Computed values

formula  symmetry  case  method  remark  result  experiment
Mn2Ge3S2Se3  R3m  at 0.5 GPa  GGA-PBEsol  without LO-TO splitting  top optical phonon 245 cm-1  -
CaHgSe₂  R-3m  -  SevenNet-l3i5 (machine-learned potential)  -  lowest optical phonon at the zone centre (negative if imaginary) 44.05 cm⁻¹  -
B2 TiCo  Pm-3m  +3% biaxial strain in the (110) plane, other dimensions held  r²SCAN  -  net moment 0.44 μB/atom  -
Mo₂Sn₃Sb  Fmm2  -  PBEsol+SOC  -  computed band gap 0.00 eV  -
SrAl  P63/mmc  -  HSE  -  computed band gap 0.00 eV  -
cubic BaZrO3  Pm-3m  -  TASK  -  computed band gap 4.40 eV  band gap 5.3 eV (cubic perovskite)
ordered Hg₀.₅Zn₀.₅S  Pna2₁  -  r²SCAN  -  lowest optical phonon at the zone centre (negative if imaginary) 29.53 cm⁻¹  -
Na₂LiOCl  P4/mmm  -  MS0  -  energy of formation -1.74 eV/atom  -